BiSbSeTe₂ in C2/m, two-dimensional structure, N = 2 layers by HSE06@PBE → EA 4.30 eV
Zr3Ga2 in P4/mbm, (100) surface, 11.0 Å film by DFT (LDA) → mean density of states in a window of roughly ±0.2 eV centred on E_F 1.311 states/eV per atom
In2AlAsSb2 in P3m1, neutral As-on-In antisite (next to 1 As and 3 Sb), under +2% of biaxial strain in the (0001) plane (on the ordered crystal's own axes), 24-atom cell by DFT (PBEsol) → average outward relaxation of the first-neighbor shell around the defect -0.018 Å, displacement d_max of the most displaced host atom 0.040 Å
Pt5Ni3Ge2Si6 in Pm, neutral Si vacancy (site 6 of 6), 32-atom cell, from the pure elements by DFT (r2SCAN) (remark: doubtful: it includes the strain energy of another functional's geometry) → formation energy 1.14 eV
CuO₂Sn in Cm by MACE-MPA-0 (machine-learned potential) (remark: doubtful: it includes the strain energy of another functional's geometry) → heat of formation -0.93 eV/atom
half-Heusler PtSnTi, substitutional vanadium on the Ti site, substitution level 1/8 by PET-OMat-S+D3(BJ) (machine-learned potential) → substitutional energy 1.59 eV
AsMgPSi in I2₁2₁2₁ by r2SCAN+rVV10 → harmonic average of the effective mass of holes over crystal directions 0.309 mₑ, Voigt–Reuss–Hill shear modulus 34.19 GPa, Young's modulus E in the Hill approximation 88.76 GPa, highest phonon frequency at q = 0 for the cell used in the calculation 468.7 cm⁻¹, MgSiP₂–MgSiAs₂ mixing energy (I4̄2d endmembers as reference) 4.645 meV per atom, isotropic Poisson ratio (VRH) 0.298
NiPtSi₂(100) surface in Pmn2₁, 3.5 Å thick film by DFT (PBEsol) → surface formation energy 1.86 J m⁻²